InGaSb2 (space group P3m1), (11-20) surface, 6.7 Å film | DFT-PBEsol | ionization potential: 4.92 eV
LaY4N5 (space group R-3m), (11-20) surface, 3.5 Å film | r²SCAN+rVV10 | ionization potential: 2.72 eV
vacancy-ordered double perovskite rubidium hexabromostannate(111) surface (space group Fm-3m), d_slab = 6.4 Å | DFT (LDA) | ionization potential: 6.27 eV
silicon-I(111) surface, H-capped slab of thickness 12.6 Å | DFT-PBE | ionization potential: 4.78 eV